First-principles data

Sb$_2$Se$_2$Te (space group R3m), sheet, 1 layer | r2SCAN+D3(BJ) (remark: doubtful) | CBM depth below vacuum: 4.6 eV
Ge3Si3N8 (space group Pm), C substituting for N (site 7 of 8), 1 in 16 | PBE+D3(BJ) | total magnetization of the cell: 0.999 μB | maximum local spin moment: 0.357 μB
WS$_2$, neutral antisite S on the W sublattice (SW) in a sheet, 36-atom cell | PBEsol | CBM depth below vacuum: 4.8 eV
In2Si2O7 (space group C2/m) | PBE | calculated widest DOS gap near the Fermi level E$_F$: 3.278 eV | calculated ε(lowest unoccupied) − ε(highest occupied): 3.278 eV
AlGaInAs$_3$ (space group P6$_3$mc), (10$\bar{1}$0) face, 7.1 Å film | LDA | CBM depth below vacuum: 4.1 eV
W$_3$NbS$_3$Se$_5$ (space group Pm) | PBE+D3(BJ) | mean interatomic distance between tungsten and its 6 nearest neighbouring atoms: 2.492 Å
HfCo, (110) film, about 9 Å thick, with Al for the outermost Hf | PBEsol | WF: 4.6 eV
Ni2Si (space group Pnma), (001) surface, 3.5 Å film | PBEsol | E$_{surf}$: 2.3 J/m²